Computed values

[DFT-HSE06] Mo3O12Sb2 (Pbcn, no. 60): calculated direct band gap = 4.07 eV
[vdW-DF3-opt2] CsCu2Sb (P4/nmm, no. 129): calculated density = 5.38 g/cc, formation energy with respect to competing phases = 115 meV atom⁻¹, DOS at the Fermi level = 0.01 per eV per atom
[r2SCANh] Be8Ge8BiP15 (P1): calculated Eg = 1.1 eV
[r2SCAN+rVV10] Ca3PbS4 (I4132): volume = 24 A^3/atom
[DFT-r2SCAN] BeCN2 (I-42d, no. 122): calculated density = 2.16 g/cc, formation energy with respect to competing phases = 61 meV atom⁻¹, cohesive energy of the solid = 5.78 eV atom⁻¹
[r2SCAN+U] GdMn8O48Se8Sr7 (P1, no. 1): K0 = 122 GPa
[DFT-HSE06] Cd2F6SeSi (I-42d, no. 122): calculated direct band gap = 3.99 eV, calculated electronic band gap Eg with SOC included = 3.94 eV
[DFT-r2SCAN] CoI2SiY2 (R3m, no. 160) (remark: the magnetic order is undecided): magnetization M = 0.1 μ_B/atom
[DFT-r2SCAN] MnO14Ru3Tl4 (R-3m, no. 166): calculated density = 8.90 g/cc, formation energy with respect to competing phases = -7 meV atom⁻¹, cohesive energy of the solid = 4.34 eV atom⁻¹
[r2SCAN+rVV10] Sc7PbB12Bi (P3m1): ΔHf = -0.7 eV atom⁻¹
[DFT-r2SCAN] argyrodite Ag8GeS6, (100)-oriented surface (remark: perhaps lowered by a distortion): specific surface energy = 0.4 J/m2
[DFT-r2SCAN] Co2Pd2Pt (P4/mmm): calculated density = 12.85 g/cc, formation energy with respect to competing phases = 15 meV atom⁻¹, cohesive energy of the solid = 4.73 eV atom⁻¹, DOS at the Fermi level = 0.70 per eV per atom
[DFT-r2SCAN] CoLuSi (Pnma, no. 62): rigidity modulus = 77 GPa, Young modulus = 191 GPa
[HSE06 with spin-orbit coupling where it matters, at 300 K] AlLuTe3 (Cmc21, no. 36), carriers: electrons: electron density-of-states effective mass (HSE06) = 0.97 m_0
[DFT-HSE06] BiLi3O6Zn2 (C2/m, no. 12): magnetization M = 0.0 μ_B/atom
[DFT-r2SCAN] BaPbTe2 (Fd-3m, no. 227), (100)-oriented surface: specific surface energy = 0.2 J/m2
[DFT-r2SCAN] Hf3O8Sn (P2, no. 3): electronic contribution to the dielectric constant = 4.32, frequency of the lowest-lying optic mode at the zone centre = 109 1/cm, frequency of the highest optical mode at the Γ point (LO–TO splitting included) = 775 1/cm
[DFT-r2SCAN] AuCa8O48Ta15 (P1, no. 1), (01-1)-oriented surface (remark: perhaps lowered by a distortion): specific surface energy = 1.2 J/m2
[DFT-r2SCAN] AlB3C3 (R-3c, no. 167): calculated density = 2.57 g/cc, formation energy with respect to competing phases = 106 meV atom⁻¹, cohesive energy of the solid = 6.46 eV atom⁻¹
[RPBE] Ag2AlAu8 (C2/m, no. 12), (51-1)-oriented surface: vacuum work function = 4.8 eV
[DFT-HSE06] B16C9N13 (P-3): calculated direct band gap = 2.14 eV
[r2SCAN+rVV10] chalcopyrite As2BeGe: magnetization M = 0.0 μ_B/atom
[DFT-HSE06] Ba3Ca2N6Si2 (C2/c, no. 15): calculated Eg = 2.6 eV
[DFT-r2SCAN] BaCaCs4H8 (P4/nmm, no. 129): ΔHf = -0.4 eV atom⁻¹
[DFT-r2SCAN] Co2P2Sm (P4/nmm, no. 129) (remark: 4f moments left out; the magnetic order is undecided): maximum atomic magnetic moment μ_max = 0.81 Bohr magnetons, saturation magnetisation μ_0M_s = 0.12 T, magnitude of the spin polarisation of the Fermi-level density of states = 4 %, E(lowest non-FM order) − E(FM) = 2 meV per magnetic atom
[DFT-r2SCAN] N4Sc2Zr3 (P-3m1, no. 164): elongation of the Wulff shape = 1.06, flatness of the crystal's equilibrium form = 1, largest {hkl} Wulff area fraction = 92 %, weighted surface energy of the Wulff shape = 1.48 J/m2, formation energy E_f of 5 nm NPs = -1.677 eV atom⁻¹, particle sphericity from the Wulff construction = 0.82
[the study of doping limits (r2SCAN+rVV10, against HSE06's band edges)] Tl2ZrS3 (P21/m): n-type Fermi-level pinning position below the conduction band edge = -0.08 eV, p-type doping limit relative to the valence band maximum = -0.42 eV
[r2SCAN+U] Bi3O6Y (P2/c, no. 13): calculated density = 7.81 g/cc
[DFT-r2SCAN] Cu5Li12NaSn6 (P3m1, no. 156): magnetization M = 0.0 μ_B/atom
[DFT-r2SCAN] IO6Rb3Sr (R3, no. 146): ΔHf = -1.6 eV atom⁻¹
[DFT (LDA)] Hf7Li8N12 (C2/m, no. 12): magnetization M = 0.0 μ_B/atom
[DFT-r2SCAN] Ge6In14PdS28 (P1, no. 1), (001)-oriented surface: specific surface energy = 0.3 J/m2